Calculated properties

amorphous InGaZnO₄ with a low mass density of 5.24 g cm⁻³, Ga atom (bonded to 5 O; to 4 O without the defect; 2.56 Å from the defect) at an O vacancy (charge 0; the missing O was bonded to 2 Ga and 1 Zn; nearest metals Zn at 1.5 Å, Ga at 1.5 Å, Ga at 2.6 Å, In at 3.3 Å and In at 3.8 Å)
functional: LAK on r2SCAN geometries
remark: such values missed their lab check; a learned potential made the glass; includes a lasting rearrangement of the glass
⁷¹Ga QCC (C_Q): 18.8 MHz